Simulation summary

r2SCAN meta-GGA predicts that B2 Mn6 Si1 (Immm) has an enthalpy of formation of -0.2 eV atom⁻¹. r2SCAN+rVV10 gives Cs1 Hf4 Si10 Te2 Ti2 (P-4m2) an enthalpy of formation of -0.7 eV atom⁻¹.